Formula & Space group & Case & Theory & Remark & Result & lab value \\
\hline
V2O5 & P21/m & - & r2SCAN+U+rVV10 & - & density 3.54 g/cm³; energy above competing phases 23 meV/atom & V2O5 (orthorhombic, Pmmn): density = 3.36 g/cm³ \\
Zr$_{2}$TaNb$_{2}$Mn$_{6}$Fe$_{2}$Al$_{2}$ & I$\bar{4}$, No. 82 & double counting: fixed, bands: r2scan, kelvin: 600 & r2SCAN+DMFT at 600 K with a fixed double counting, paramagnetic & - & paramagnet's gap by DMFT 0.0 eV; largest instantaneous local moment along one axis by DMFT 2.25 μB & - \\
V$_{5}$B$_{4}$ & I4/mmm, No. 139 & - & DFT (r2SCAN) & - & net moment 0.00 μB/atom & - \\
LaFeC$_{2}$ & Cc, No. 9 & - & DFT (r2SCAN) & - & net moment 0.00 μB/atom & - \\
Li2Ru2Ge2B & Cmcm & - & DFT (r2SCAN) & - & volume 12.3 Å³/atom & - \\
PtGe2O6 & P42/mnm & no spin & DFT (r2SCAN) & - & energy of formation -1.42 eV/atom & - \\
BaHf$_{5}$Sn$_{3}$ & Immm, No. 71 & - & DFT (r2SCAN) & - & net moment 0.00 μB/atom & - \\
WCu$_{3}$As$_{4}$ & P6$_{3}$/mmc, No. 194 & - & r2SCAN+rVV10 & - & density 8.32 g/cm³; energy above competing phases 187 meV/atom; cohesive energy 3.98 eV/atom; states at Fermi level 0.40 per eV per atom & - \\
LiGa2AsSe2 & I-4m2 & - & DFT (r2SCAN) & - & shear modulus 26 GPa; Young's modulus 65 GPa & - \\
YGe$_{3}$N$_{3}$ & P1, No. 1 & - & DFT (r2SCAN) & - & density 5.24 g/cm³; energy above competing phases 90 meV/atom; cohesive energy 4.86 eV/atom & - \\
Pt$_{3}$P$_{4}$ & Pbca, No. 61 & - & r2SCAN+rVV10 & - & volume 16.3 Å³/atom & - \\
CuAlS$_{2}$ & P$\bar{4}$2m, No. 111 & - & DFT (r2SCAN) & - & energy of formation -0.82 eV/atom & - \\
LiSrCuO$_{2}$ & P4$_{1}$22, No. 91 & - & DFT (r2SCAN) & - & volume 13.5 Å³/atom & - \\
Ag$_{3}$B$_{2}$ & P$\bar{3}$, No. 147 & - & DFT (r2SCAN) & - & volume 13.3 Å³/atom & - \\
CuFeTeS & P3m1, No. 156 & - & DFT (r2SCAN) & - & gain of a non-collinear order with the crystal held 0.0 meV per magnetic atom; gain of a non-coplanar order over the lowest flat or collinear one 0.0 meV per magnetic atom; gain of the lowest order found, collinear or not, over the try's own 0.0 meV per magnetic atom; net moment per magnetic atom with spins free to turn 0.00 μB; magnetisation with spins free to turn 0.00 T; lead of the lowest order, collinear or not, over parallel spins 155 meV per magnetic atom & - \\
NiO & P63/mmc & - & r2SCAN+U & - & density 6.74 g/cm³; energy above competing phases 41 meV/atom & NiO (Fm-3m): density = 6.7 g/cm³ (approximate) \\
Ti$_{2}$V$_{3}$P$_{5}$ & P6$_{3}$/mmc, No. 194 & NM calculation & r2SCAN+rVV10 & - & energy of formation -1.01 eV/atom & - \\
FeScSe$_{3}$ & Ibam, No. 72 & - & r2SCAN+rVV10 & - & net moment 0.00 μB/atom & - \\
Cs3FeI3Br2F & Pc & - & hybrid DFT (HSE06) & - & energy of formation -1.57 eV/atom & - \\
(2$\bar{1}$$\bar{1}$3) Tl$_{6}$Se$_{2}$S surface & R$\bar{3}$, No. 148 & - & r2SCAN+rVV10 & - & surface energy 0.27 J/m2 & - \\
Y2HfSi & P42/n & - & DFT (r2SCAN) & the magnetic order is undecided & largest atomic moment 0.27 μB; magnetisation 0.15 T; size of the spin polarisation at Fermi level 9 %; lead of parallel spins over the best other order -1 meV per magnetic atom & - \\
Sr$_{3}$BiO$_{5}$ & P1, No. 1 & - & DFT (r2SCAN) & - & theoretical band gap 1.27 eV & - \\
LaFe$_{2}$CAs & Cmcm, No. 63 & - & DFT (r2SCAN) & - & bulk modulus 97 GPa & - \\
ThMn2Ge2 & I4/mmm & - & DFT (r2SCAN) & - & energy of formation -0.60 eV/atom & - \\
Gd$_{2}$MgO$_{4}$ & Cmce, No. 64 & - & DFT (r2SCAN) & - & energy of formation -3.35 eV/atom & - \\
WB$_{6}$ & R$\bar{3}$m, No. 166 & - & the learned potential PET-MAD, at its own relaxed structure and not DFT's & - & volume in a learned potential, at its own relaxed structure 8.37 Å³ per atom; formation energy in a learned potential, at its own relaxed structures -0.074 eV per atom; energy above rivals in a learned potential, at its own relaxed structures 114 meV per atom & - \\
Tl$_{2}$HgS$_{4}$ & I$\bar{4}$, No. 82 & - & G0W0 with spin-orbit coupling & - & theoretical band gap 1.14 eV & - \\
V$_{6}$OsSi & Pm$\bar{3}$, No. 200 & - & DFT (r2SCAN) & - & density 8.28 g/cm³; cohesive energy 5.54 eV/atom; states at Fermi level 0.717 per eV per atom & - \\
Eu3Hf3Sb4 & C2/m & - & DFT (r2SCAN) & - & volume 29.2 Å³/atom & - \\
LiAgF4 & C2/c & (211) surface & DFT (r2SCAN) & - & surface energy 0.34 J/m2 & - \\
Ga7B3 & R-3m & - & DFT (r2SCAN) & - & density 5.10 g/cm³; energy above competing phases 182 meV/atom; cohesive energy 3.66 eV/atom; states at Fermi level 0.21 per eV per atom & - \\
Zr2VFe3 & P63/mmc & - & DFT (PBEsol) & - & largest atomic moment 1.13 μB; magnetisation 0.00 T; size of the spin polarisation at Fermi level 0.00 %; lead of parallel spins over the best other order -8 meV per magnetic atom & - \\